Computed values

Task: estimate the r²SCAN result for the W-Co-Al compound WCo₆Al₅ (space group No. 65) (spins antiparallel between neighbouring (001) planes).
Answer: net magnetic moment μ 0.00 μB/atom